Formula, System, Functional, Remark, Log10 of the binding constant at 25 °C
aqueous complex formation ([Zn(H2O)6]^2+ + C5H10NO2S^- = [Zn(C5H10NO2S)(H2O)3]^+ + 3 H2O), "ligand, in any protonation state: L-methioninate", r²SCAN-D4/SMD//B3LYP-D4 with 12 explicit outer waters, the same calculation in ωB97M-V/SMD missed its lab check; the method's mean absolute error on like measurements is 2.9 log units, 7.0
conversion of [Zn(H2O)6]²⁺ to dissolved [Zn(C7H3NO4)(H2O)3] in water with uptake of one C7H3NO4²⁻ and loss of 3 H2O, "ligand, in any protonation state: dipicolinate", r²SCAN-D4/SMD//B3LYP-D4 with 12 explicit outer waters, the same calculation in ωB97M-V/SMD missed its lab check; the method's mean absolute error on like measurements is 2.9 log units; a structure keeps a stray imaginary mode, 12.6